DFT results

According to DFT-r2SCAN, interstitial carbon at the (310)[001] Σ5 symmetric tilt grain boundary of fluorite NiSi2 (one solute atom per 0.92 nm²) (remark: not checked against measurements; the fracture surfaces are metastable; the cut leaves faces that lie above the crystal's plain ones) has a Rice-Wang ΔW_sep per solute, no solute migration to a better surface site after cleavage (< 0 embrittling) of 0.27 eV, a change in the Griffith work of interfacial separation due to the solute (solute left at the site where cleavage finds it) of 0.05 J m-2 and a segregation energy to the free surface from an interstitial site in bulk NiSi2, solute left where cleavage leaves it (negative if bound) of -2.08 eV.

At the DFT-r2SCAN level, an unsupported nanowire of diameter 0.95 nm with its axis along [100], made of PtAl (P2_13) (24 atoms per repeat, as Al12Pt12) (remark: not checked against measurements) shows an energy per atom relative to the bulk crystal at 0 K of 0.734 eV per atom and a (E − E_bulk)/A at 0 K (A the nominal surface area) of 1.93 J m-2.

According to RPA@PBEsol//r2SCAN+rVV10, MeNH2 adsorbed on hydroxylated monoclinic ZrO2(-111), with 4.5 bridging OH per nm² (coverage 0.75 per nm², intact) (remark: not checked against measurements; a bond of the surface opens) has an adsorption energy E_ads (negative = exothermic) of -1.25 eV.

At the transition-state theory on rev-vdW-DF2//r2SCAN+rVV10 level, the reaction [C4H10O2Si]H* + MoO2Cl2 → [C4H10O2Si]MoO2Cl* + HCl at a full inhibitor layer of butyltrihydroxysilane (bound by Si(nBu)(OH)3 + H* → SiC4H11O2* + H2O; 2.8 per nm²) on amorphous SiO2 with 4.1 OH per nm² (1.45 nm² cell, gas at 10 Pa) (remark: not checked against measurements; one patch of a glass that a learned potential made; the slab has a lower form; with estimated vibrations) shows an activation energy of the reaction from the adsorbed state, from the local Arrhenius slope at 400 °C of 0.74 eV, a log10 of the rate constant from the adsorbed state in s⁻¹ at 400 °C of 7.7, a log k_b (base 10, backward reaction, s⁻¹) at 400 °C of 11.5 and a log10 of the reactive sticking probability at 400 °C of -4.5.

At the DFT-r2SCAN level, a vacancy on the Si sublattice complexed with an O interstitial in beta-Si3N4 (P6_3/m) (charge +3, C1 symmetry, atom: the defect's O, with 2 N as neighbours) shows a largest eigenvalue of the on-site force-constant matrix (all other atoms held fixed) of 29.3 eV/Å², a self-force constant along the middle principal axis with the rest of the lattice frozen of 24.3 eV/Å² and a lowest eigenvalue of the single-atom Hessian (all other atoms frozen) of 7.18 eV/Å².

At the detailed balance with unit sticking on r2SCAN+rVV10//rev-vdW-DF2 level, NO(ads) on Ru(10-15) (remark: the same calculation in rev-vdW-DF2 missed its lab check on binding energies) shows a log10 of the rate constant for desorption in s⁻¹ at 200 °C of -18.3, a log10 of the rate constant for desorption in s⁻¹ at 300 °C of -12.2 and a log10 of the rate constant for desorption in s⁻¹ at 400 °C of -7.8.

According to transition-state theory on ωB97M-V//PBE0-D3(BJ), the gas-phase reaction Ta(OtBu)5 + H2O → Ta(OH)(OtBu)4 + tBuOH (remark: not checked against measurements; the saddle lies below the separated products; the reactants first form a complex; the barrier from the reactants' complex may be much higher) has a log10 k_eff (s⁻¹) per molecule at 100 Pa co-reactant pressure and 200 °C of 3.8, a log10 k_eff (s⁻¹) per molecule at 100 Pa co-reactant pressure and 300 °C of 3.4 and a log10 k_eff (s⁻¹) per molecule at 100 Pa co-reactant pressure and 400 °C of 3.2.

According to r2SCAN + T-matrix, an In substitutional in diamond cubic Si (charge -1) (remark: not checked against measurements) has a phonon frequency at the scattering resonance of 2.4 THz.

According to DFT-r2SCAN, a free-standing 0.48 nm diameter [001] nanowire of CuAl2 (I4/mcm) (6 atoms per repeat, as Al4Cu2) has an electronic DOS per atom at the Fermi energy (smearing applied, Fermi energy in the bandgap) of 0.132 states/(eV atom).

At the LC-ωPBE-D3(BJ)/SMD//B3LYP-D4 level, TaO(OH)2–OTaO(OH)2 + H3O⁺(aq) (Ta–O acid hydrolysis, Ta2O5 cluster model) (3 further explicit waters, etchant at 1 mol/L, hydrolysis) (remark: this method missed its lab check; the change with temperature is unreliable; the metal has fewer neighbors than in many solids, so may react far more easily than its film; the metal may hold too few waters; ωB97M-V's barriers on metals are below measured ones; forms with a further bridge, which can be much lower, were left out) shows a log₁₀(k_TST/s⁻¹) per bond (80 °C, [etchant] = 1 M) of 1.2 and a log₁₀(k_TST/s⁻¹) per bond (160 °C, [etchant] = 1 M) of 3.2.

At the PBE0-D3(BJ)//ωB97X-D3(BJ) level, the gas-phase dissociative electron attachment e⁻ + SiMe2(OSiMe3)2 → (CH3)3SiOSi(CH3)2OSi(CH2)(CH3)2 + H⁻ (parent molecule: octamethyltrisiloxane) (remark: not checked against measurements) shows a thermochemical threshold at 0 K of 3.59 eV.

At the r2SCAN+rVV10 level, tetragonal Hf0.5Zr0.5O2 in P42/nmc with Al at 12.5% and Ge at 6.25% of the cation sites and O vacancies at 3.12% of the O sites for charge neutrality (stress-free, one quasi-random Hf13Zr13Al4Ge2O62 cell) (remark: not checked against measurements; the tetragonal cell is distorted, and is tetragonal only on average) shows a theoretical energy band gap (counting any defect levels) of 4.37 eV.

According to DFT-HSE06, O-for-S substitution in a freestanding 1T-phase PtS2 monolayer (remark: the defect holds the carrier little better than the perfect sheet does; such values missed their lab check) has a charge-state transition level (+/0) referenced to the VBM of -0.25 eV, a charge-state transition level (+/0) under the CBM of 2.93 eV, an ε(+1/0) − E_vac of -7.26 eV, a charge-state transition level (0/−) referenced to the VBM of 2.86 eV, a charge-state transition level (0/−) under the CBM of -0.17 eV and an ε(0/-1) − E_vac of -4.16 eV.

At the r2SCAN-D4//ωB97X-D3(BJ) level, the gas-phase dissociative electron attachment e⁻ + MeNH2 → CH3⁻ + NH2 (parent molecule: methylamine) (remark: not checked against measurements) shows a thermochemical threshold at 0 K of 3.36 eV.

According to r2SCAN+rVV10, AlCl3 adsorbed on bare GaSb(110) (coverage 0.63 per nm², intact) (remark: this method missed its lab check; counts from the monomer, though the vapour can be largely dimers) has an adsorption energy E_ads (negative = exothermic) of -1.80 eV.

At the scalar-relativistic r2SCAN level, an isolated pair of neutral Sc and Pd atoms (lowest electronic state found, spin-unrestricted) shows a mean-square total spin ⟨S²⟩ at a distance of 0.6 Å of 3.76, a mean-square total spin ⟨S²⟩ at a distance of 0.7 Å of 0.77, a mean-square total spin ⟨S²⟩ at a distance of 0.8 Å of 0.76, a mean-square total spin ⟨S²⟩ at a distance of 0.9 Å of 0.76, a mean-square total spin ⟨S²⟩ at a distance of 1 Å of 0.77 and a mean-square total spin ⟨S²⟩ at a distance of 1.1 Å of 0.77.

At the HSE06 (relaxed in HSE06) level, interstitial H in amorphous In-Ga-Zn-O with an In:Ga:Zn atomic ratio of 1:4:1 (174-atom sample no. 3) (remark: a learned potential made the glass; the activation energy is too high, to judge by measurements) shows a long-range migration barrier from the lowest-energy site, charge state +1 of 1.35 eV.

At the optB88-vdW//rev-vdW-DF2 level, AlHCp adsorbed on Al/Ir-terminated IrAl(110) (remark: the same calculation in rev-vdW-DF2 missed its lab check) shows a ΔE_f (vs. Al(s), CH4(g), H2(g)) of 3.27 eV.

At the HSE06 on r2SCAN geometries level, a Zn atom (bonded to 4 O; 3.42 Å from the defect) at interstitial H (charge +1; as a hydroxyl; nearest metals Ga at 2.6 Å, In at 2.8 Å, Ga at 2.9 Å, Zn at 3.0 Å and Zn at 3.4 Å) in InGaZnO4 (amorphous, low density, 4.75 g/cm³) (remark: such values missed their lab check; a learned potential made the glass; the sign means little, as η is near 1) shows a C_Q(⁶⁷Zn) of 7.7 MHz.

At the BEEF-vdW on rev-vdW-DF2 geometries level, an ordered monolayer of the alkyne C12H5F17 (R-C≡CH → RCC* + ½ H2, R = 1H,1H,2H,2H-perfluorodecyl) on pristine (111) facet of Cu (3.64 molecules per nm², 2 per cell) (remark: not checked against measurements) shows an average reaction energy per adsorbate (uncoated surface and gas as reference, negative = favourable) of -1.06 eV and a work function of the surface without the monolayer of 4.97 eV.

At the RPBE level, an O-on-S substitution complexed with a Ta-on-Mo substitution in 2H-MoS2 (P6_3/mmc) (2H polytype, at the measured lattice, charge -1, Cs symmetry, local vibrational mode: the 3rd highest of 3) (remark: may lie within the host's longitudinal optical band) shows a ν_harm of 470 cm-1.

At the TASK on r2SCAN geometries level, Si3Ge (P-4m2) with Sb on 0.694% of the Si sites (2.5×10²⁰ cm⁻³) (ordered alloy, periodic array of neutral dopants, site beside 2 Si and 2 Ge, at the undoped r2SCAN lattice, site symmetry mm2, no spin-orbit coupling) (remark: not checked against measurements; another form is close in energy, and other methods may prefer it) shows an energy of the conduction valley at 0.33 of the way from Γ to Z relative to the band edge (undoped host) of 0.254 eV and a change on doping in the energy of the conduction valley at 0.33 of the way from Γ to Z relative to the band edge of 0.005 eV.

According to DD-r2SCAN, Te on O's site in monoclinic HfO2 (P21/c) (on the O site with 4 Hf neighbours at a mean 2.20 Å, net spin 1 μB at charge +5 and 0 μB at charge +4, in a metastable form at charge +5) (remark: it has rearranged away from the named sites; one charge is never the lowest (negative U); an unsure charge correction; such values missed their lab check) has an E_em for electron capture at q = +5 (vertical, if radiative) of 4.28 eV and an optical ionization energy (vertical) for electron detrapping from charge +4 of 6.41 eV.

According to DFT-r2SCAN, an Al-on-Zr substitution complexed with a vacancy on the O sublattice in ordered Hf0.5Zr0.5O2 (Pc) (polar orthorhombic phase, Hf and Zr in alternate (001) planes, charge +1, on the O site with 2 Zr at 2.04 to 2.16 Å and 1 Hf at 2.13 Å) (remark: such values missed their lab check, which had only other elements) has a Zr 3d XPS binding energy shift from the pristine host (initial-state approximation, one atom 3.3 Å away from the defect center) of 0.09 eV.

According to r2SCAN+SOC, LaGeI (P-3m1) (r2SCAN structure) (remark: without dispersion, so weakly bound layers or chains may lie too far apart) has a ρ₀λ product along a (constant mean free path approximation) of 25.8 ×10⁻¹⁶ Ω m², a product of bulk resistivity and electron mean free path for current along c, with constant mean free path of 2240 ×10⁻¹⁶ Ω m² and a product of bulk resistivity and electron mean free path ρ_0λ (constant λ, conductivity averaged over directions) of 38.4 ×10⁻¹⁶ Ω m².

According to r2SCAN-D4//ωB97X-D3(BJ), the gas-phase ion-pair formation e⁻ + ZrCl3(SMe) → ZrCl2(SMe)⁺ + Cl⁻ + e⁻ (remark: not checked against measurements) has a thermochemical threshold at 0 K of 8.62 eV.

According to r2SCAN+SOC + Boltzmann transport with a constant relaxation time, LuPd2Si (Pnma) (r2SCAN structure, axes c < b < a) (remark: the same calculation in r2SCAN missed its lab check on Hall coefficients for a constant mean free path; so anisotropic that a polycrystal's value can lie far from the mean) has an ordinary R_H (B ∥ a, B → 0, 295 K) of -9.79 ×10⁻¹⁰ m³/C, a low-field Hall coefficient R_0 for H ∥ b at T = 295 K of -5.10 ×10⁻¹⁰ m³/C, a low-field ordinary Hall coefficient R_H at 295 K for B ∥ c of -4.65 ×10⁻¹⁰ m³/C and an ordinary ⟨R_H⟩ (295 K, B → 0, orientation average) of -6.51 ×10⁻¹⁰ m³/C.

At the RPBE//r2SCAN+rVV10 level, HF/Y2O3(111) (bixbyite phase, coverage 1.5 nm⁻², clean starting surface) (1.94 nm² cell) shows a surface-modification-induced change in vacuum level relative to the electrostatic potential at the slab center of -0.30 eV.

According to PBEsol + Boltzmann transport with a constant mean free path, YCuSb2 (P4/nmm) (r2SCAN structure) (remark: not checked against measurements) has a three-axis-averaged transverse orbital Δρ/ρ(0) at Bℓ = 100 T nm (ℓ the mean free path) of 2.7 %, a three-axis-averaged transverse orbital Δρ/ρ(0) at Bℓ = 1000 T nm (ℓ the mean free path) of 66 %, a longitudinal orbital magnetoresistance Δρ/ρ at Bℓ = 100 T nm, averaged over three axes of 1.7 % and a longitudinal orbital magnetoresistance Δρ/ρ at Bℓ = 1000 T nm, averaged over three axes of 29 %.

At the ωB97M-V//ωB97X-D3(BJ) level, the I⁻ + Mg(OH)⁺ ion-pair channel of gas-phase MgI(OH) under electron impact (remark: not checked against measurements) shows a thermochemical threshold at 0 K of 7.86 eV.

At the r2SCAN+rVV10//rev-vdW-DF2 level, the elementary step RuO4* + * → RuO3* + O* on RuAl(100) with Al termination (remark: this method puts whole depositions too far uphill; the surface itself rearranges) shows an energy of reaction with all species adsorbed separately of -0.05 eV.

According to DFT-HSE06, an O vacancy near the interface of amorphous SiO2 on amorphous InGaZnO4 (0.7 Å into the amorphous InGaZnO4 from interface 2) (remark: one site in one model; one charge is only metastable; the glass itself may hold the carrier; a lower structure may be missing; this method missed its lab check) has a defect level (+2/+1) above E_V of a-InGaZnO4 of 3.46 eV and a defect level (+2/0) above E_V of a-InGaZnO4 of 3.21 eV.